Calculated properties

At the HSE06 hybrid DFT level, an added B atom (bonded to 1 O at 1.35 Å and 2 Si at 2.08 Å; 1.0 Å into the Si from the Si/SiO2 interface at the channel's lower face) at a Si dangling bond (backed by two Si and one O) with B in place of the Si (charge 0; 1.0 Å into the Si from the Si/SiO2 interface at the channel's lower face) in a stack of HfO2/SiO2 doped with La on (001)-oriented Si (remark: one small model of the interface) shows a net charge on B from ground-state IAO population analysis of 0.05 e.